Computed values

intermetallic BaSn (Cmcm, #63), structure optimized with r2SCAN, axes chosen so that b > a > c; HSE06 hybrid DFT; G/A (ballistic) across (001): 0.114 ×10¹⁵ S/m²; G/A (ballistic) across (100): 0.0829 ×10¹⁵ S/m²; G/A (ballistic) across (010): 0.0402 ×10¹⁵ S/m²; G/A (ballistic) across (110): 0.0797 ×10¹⁵ S/m²; G/A (ballistic) across (101): 0.104 ×10¹⁵ S/m²; G/A (ballistic) across (011): 0.108 ×10¹⁵ S/m²
intermetallic ScPdSn (P-62c, #190), crystal structure from r2SCAN; r2SCAN meta-GGA; G/A (ballistic) across (0001): 0.269 ×10¹⁵ S/m²; G/A (ballistic) across (10-10): 0.115 ×10¹⁵ S/m²; G/A (ballistic) across (11-20): 0.114 ×10¹⁵ S/m²; G/A (ballistic) across (10-11): 0.204 ×10¹⁵ S/m²